crystal  method  remark  result
rhombohedral Al₂O₃(0001) grown on Ta(111)  r²SCAN+rVV10  this method missed its lab check  static permittivity of the film along the normal 11.3
rhombohedral Al₂O₃(01-12) grown on MgSb₂O₆(101)  r²SCAN+rVV10  -  work of separation 1.53 J/m²; shortest distance across 1.81 Å; interface dipole -0.66 eV
epitaxial Pr₂O₃/Si(111)  r²SCAN with HSE06 band edges  this method failed its lab check; 4f levels left out  hole barrier 1.72 eV; photoemission threshold 3.58 eV
Im-3m Fe(110) on I4/mmm Sm2O2Te(103)  r²SCAN+rVV10 with HSE06 band edges  this method failed a lab check: a barrier's change between two metals on one substrate; 4f levels left out  electron barrier 0.41 eV; hole barrier 1.61 eV
Re(0001) on top of C49-structured TiSi₂(001)  r²SCAN+rVV10  -  spacing 1.88 Å
Nb₂CS₂/GaTe monolayer  r²SCAN+rVV10 with HSE06 band edges  this method failed a lab check: a barrier's change between two contacts, against spectra  electron barrier 1.776 eV; hole barrier 0.346 eV
I4/mmm BaO2(001) on P63/mmc MoS2(0001)  r²SCAN+rVV10 with HSE06 band edges  -  valence offset (film less substrate) -0.28 eV; conduction offset (film less substrate) 2.13 eV
R3m MoS2(0001) on Pm-3m SrTiO3(100)  r²SCAN+rVV10 with HSE06 band edges  -  valence offset (film less substrate) 1.16 eV; conduction offset (film less substrate) -0.77 eV
Ru₂B₃ contact to AlGaN₂(0001)  r2SCAN meta-GGA  -  interface energy 1.97 J/m²
Sr₂ZnN₂(110) grown on InSe(0001) (P6₃/mmc)  r²SCAN+rVV10  -  work of separation 0.39 J/m²; shortest distance across 3.26 Å; interface dipole -0.85 eV
Ca₂In contact to InGaAs₂(001)  r2SCAN meta-GGA  -  interface energy -1.34 J/m²
Pt₃Sn(111) on top of WSi₂(001)  r²SCAN+rVV10  this method failed its lab check  work of separation 3.48 J/m²; work of adhesion (at most twice the metal's surface energy) 3.42 J/m²; contact angle 0 degrees
HgCdTe₂(100) [zincblende (110)] grown on Cu₃TaTe₄(110)  r²SCAN+rVV10 with HSE06 band edges  -  valence offset (film less substrate) -0.06 eV; conduction offset (film less substrate) -1.26 eV
V on 6H-SiC(000-1)  r2SCAN meta-GGA  -  interface energy 0.70 J/m²
Ba₂ZnO₃(010) contacted by TaO₂(100)  r²SCAN+rVV10 with HSE06 band edges  this method failed a lab check: a barrier's change between two metals on one substrate  electron barrier 3.65 eV; hole barrier 0.82 eV
Cr(110) on top of InTaO₄(−111)  r²SCAN+rVV10 with HSE06 band edges  -  electron barrier 1.41 eV
NbSn₂ contact to GaN(000-1)  r2SCAN meta-GGA  -  interface energy 1.38 J/m²
RuIn₃(100) grown on K₂PtS₂(001)  r²SCAN+rVV10 with HSE06 band edges  -  valence offset (film less substrate) 1.31 eV; conduction offset (film less substrate) -0.54 eV
Os(0001) on top of Si-terminated La₂SiO₅(010)  r²SCAN+rVV10  this method failed a lab check: a work of adhesion's change between two substrates  work of separation 1.14 J/m²; work of adhesion (at most twice the metal's surface energy) 1.14 J/m²; contact angle 134 degrees
interface of Al₀.₁₂₅Ga₀.₈₇₅As₀.₆₂₅P₀.₃₇₅ with GaAsP (P fraction 0.25) on a (110) GaAs substrate  HSE06+SOC  -  electron barrier from the first layer into the second -0.095 eV; hole barrier from the first layer into the second -0.113 eV; computed first layer's gap 1.676 eV; computed second layer's gap 1.468 eV
Imm2 SrSi6N8(010) on Fddd RuAl2(001)  r²SCAN+rVV10 with HSE06 band edges  -  valence offset (film less substrate) -1.68 eV; conduction offset (film less substrate) 2.17 eV
P-4m2 HgCdTe2(001) [zincblende (100)] on P4mm BaTiO3(100)  r²SCAN+rVV10  -  work of separation 0.39 J/m²; shortest distance across 2.69 Å; interface dipole -0.07 eV
RuAl(110) on top of YB-terminated YB₂(11−21)  r²SCAN+rVV10  -  work of separation 3.90 J/m²; work of adhesion (at most twice the metal's surface energy) 3.90 J/m²; contact angle 64 degrees; spacing 1.59 Å
Pa-3 RuSe2(100) on F-43m LiAlGe(100)  r²SCAN+rVV10  -  work of separation 1.55 J/m²; shortest distance across 2.39 Å; interface dipole 0.50 eV
In0.625Al0.375As/AlAs0.8125Sb0.1875 on InP(001)  HSE06+SOC  -  electron barrier from the first layer into the second 0.317 eV; hole barrier from the first layer into the second 0.026 eV; computed first layer's gap 1.149 eV; computed second layer's gap 1.491 eV
interface of KTa₀.₅Sb₀.₅O₃ with PbTiO₃ on a (001) KTa₀.₅Sb₀.₅O₃ substrate  a dielectric-dependent hybrid+SOC  -  hole barrier from the first layer into the second -1.584 eV; computed first layer's gap 5.050 eV; computed second layer's gap 2.387 eV
YAg(110) grown on As₂S₃(010)  r²SCAN+rVV10  -  shortest distance across 2.46 Å; interface dipole -1.34 eV
Ni(111) on top of Hf-terminated SrHfO₃(101)  r²SCAN+rVV10  this method failed a lab check: a work of adhesion's change between two substrates  work of separation 1.62 J/m²; work of adhesion (at most twice the metal's surface energy) 1.62 J/m²; contact angle 110 degrees
a-AlN/MoS₂ monolayer  dielectric-dependent PBE0  a learned potential made the glass; this method failed its lab check  computed insulator gap 3.638 eV
R-3m BaSiF6(11-20) on P-3m1 Mg3Sb2(0001)  r²SCAN+rVV10 with HSE06 band edges  -  valence offset (film less substrate) -7.21 eV; conduction offset (film less substrate) 2.59 eV
AlB2-type YSi₂(10-10) grown on NaHoS₂(10-14)  r²SCAN+rVV10  this method failed a lab check: work of separation  work of separation 0.67 J/m²
ZrS2 on Mo0.5W0.5Se2  r²SCAN+rVV10  -  binding energy 15.68 meV/Å²; spacing 3.408 Å; interface dipole 0.114 eV